{"compound": "hafnium oxide", "space_group": "Pca2₁", "system": "hydrogen interstitial defect complexed with hafnium-site lanthanum, charge -1, spin 1/2, about C1 symmetry, nucleus: H with 1 O at 1.61 Å, 2 Hf at 2.21 to 2.48 Å and 1 La at 2.34 Å, part of the defect and with the most spin", "method": "DD-PBE0 on HSE06 geometries", "remark": "this charge is never the stable one; the electron may be partly the host's own", "¹H isotropic hyperfine coupling constant [MHz]": 867, "axial component b of the ¹H hyperfine tensor (with A∥ = a + 2b) [MHz]": 5.32, "Voronoi spin population of the atom [electrons]": 0.499}
{"compound": "reactant-side complex (gas-phase protolysis, Ta(CH₃)₂Cl₃ + HCl → Ta(CH₃)Cl₄ + CH₄)", "system": "spin multiplicity 1", "method": "ωB97X-D3(BJ)", "r(Ta–C) of the scissile bond [Å]": 2.13, "Mayer bond index of the Ta-C bond that the reaction cleaves": 1.13, "r(H–Cl) of the scissile bond [Å]": 1.29, "Mayer bond index of the H-Cl bond that the reaction cleaves": 0.95, "Ta–Cl distance (bond formed in the reaction) [Å]": 4.39, "Mayer bond order for the tantalum–chlorine bond established in the course of the reaction": 0.03}
{"compound": "gaseous BMe(NMe2)2", "system": "name: bis(dimethylamino)(methyl)borane", "method": "binary-encounter-Bethe (BEB) theory on G0W0 levels//ωB97X-D3(BJ)", "remark": "not checked against measurements", "8 eV total electron ionisation (EI) cross-section [Å²]": 0.00134, "10 eV total electron ionisation (EI) cross-section [Å²]": 0.433, "12 eV total electron ionisation (EI) cross-section [Å²]": 1.10, "15 eV total electron ionisation (EI) cross-section [Å²]": 3.08, "20 eV total electron ionisation (EI) cross-section [Å²]": 8.06, "30 eV total electron ionisation (EI) cross-section [Å²]": 15.4}
{"compound": "indium zinc oxide (amorphous, 1 In per 2 Zn)", "system": "O atom (of a hydroxyl; neighbours Zn at 2.05 Å (which has 4 O), Zn at 2.10 Å (5 O), In at 2.30 Å (6 O); H at 0.969 Å; 0.97 Å from the defect) at interstitial H (charge +1; as a hydroxyl; nearest metals Zn at 2.4 Å, Zn at 2.5 Å, Zn at 2.6 Å, Zn at 2.7 Å and In at 2.7 Å)", "method": "r²SCAN", "remark": "such values missed their lab check; a learned potential made the glass", "C_Q (e²qQ/h) of ¹⁷O [MHz]": -6.28, "EFG tensor asymmetry": 0.46}